First-principles data

Task: estimate the linear response in PBEsol result for Tc in P-3m1.
Answer: electron-phonon coupling λ 1.15
When Tc (P63/mmc) is measured, the electron–phonon coupling constant is 0.78 (empirical, from tunnelling, Tc and specific heat).

Task: estimate the an independent-particle absorption spectrum (r²SCAN, shifted to HSE06's gap) result for caesium arsenate in #121 (gap: HSE06, wavelength: 589, thickness: 500).
Answer: computed height of the onset of absorption above the band gap 0.95 eV, spread of the onset of absorption between polarisations 0.08 eV, absorption coefficient at 589 nm 0.00 per μm, limiting solar efficiency of a film 500 nm thick 0.0 %, refractive index at 589 nm 1.68 and birefringence at 589 nm 0.004